Simulation summary

corundum (aluminium oxide), Si_{Al}-N_{O}, charge -1, spin 1/2, about C1 symmetry, nucleus: N with 1 Si at 1.68 Å and 3 Al at 1.85 to 1.96 Å, part of the defect, 1.68 Å from the atom with the most spin by hybrid DFT (HSE06) (remark: this charge is never the stable one) -> p-orbital spin population in the atom's PAW sphere 0.026 electrons
monoclinic zirconium oxide (P2₁/c), N_{O}-La_{Zr}, charge -1, spin 1/2, on the O site with 4 Zr at a mean 2.21 Å, about C1 symmetry, nucleus: O with 2 Zr at 1.98 to 2.07 Å and 1 La at 2.24 Å, 4.49 Å from the atom with the most spin by hybrid DFT (HSE06) (remark: this charge is never the stable one) -> p-orbital spin population in the atom's PAW sphere 0.014 electrons
wurtzite AlN (P63mc), Ge on Al's site next to interstitial N, charge +1, spin 1/2, about Cs symmetry, nucleus: N with 4 Al at 1.85 to 1.91 Å, 3.64 Å from the atom with the most spin, mean of 2 alike by hybrid DFT (HSE06) -> p-orbital spin population in the atom's PAW sphere 0.018 electrons
monoclinic hafnium dioxide (P2₁/c), Ti_{Hf}-Al_{Hf}, charge 0, spin 1/2, about C1 symmetry, nucleus: O with 1 Al at 1.85 Å and 2 Hf at 2.03 to 2.13 Å, 2.68 Å from the atom with the most spin by hybrid DFT (HSE06) (remark: a lower, rearranged state exists) -> p-orbital spin population in the atom's PAW sphere 0.026 electrons
low quartz (silicon dioxide), Ag_{Si}, charge +1, spin 1, about C1 symmetry, nucleus: O with 1 Si at 1.70 Å and 1 Ag at 2.23 Å, 2.94 Å from the atom with the most spin by hybrid DFT (HSE06) (remark: a lower, rearranged state exists; may be spin-contaminated) -> p-orbital spin population in the atom's PAW sphere 0.715 electrons
hafnium zirconate (Pc), Y_{Zr}-N_{O}, polar orthorhombic phase, Hf and Zr in alternate (001) planes, charge +3, spin 1/2, on the O site with 1 Hf and 2 Zr at a mean 2.11 Å, about C1 symmetry, nucleus: O with 2 Hf at 2.13 to 2.23 Å and 2 Zr at 2.15 to 2.36 Å, 2.54 Å from the atom with the most spin by hybrid DFT (HSE06) -> p-orbital spin population in the atom's PAW sphere 0.014 electrons